compound & symmetry & system & theory & r$_{min}$(Si–O), charge state q = 0 [Å] & distance of the Si atom from the lattice site, charge 0 [Å] \\
\hline
rhombohedral BTO & R3m & substitutional Si impurity at the O site (Si$_{O}$) & r2SCAN & 1.75 & 0.44 \\